Simulation summary

Within r2SCAN on r2SCAN+rVV10 geometries, an isolated slab with 6 metal-atom layers built from bulk P42/nmc Hf0.5Zr0.5O2 in the (101) orientation (indexed on a 3.6 × 3.6 × 5.2 Å cell, Hf and Zr in alternate planes, bare, doped with 2 Ga for Hf and 1 O vacancy per 45 Å² cell, dopants in the second cation layer) (remark: the same calculation in r2SCAN+rVV10 missed its lab check; the doped film is only metastable; the doped film is only metastable with the dopants in the middle) is found to have an E_seg of Ga from mid-film, negative = favorable of -0.371 eV per Ga.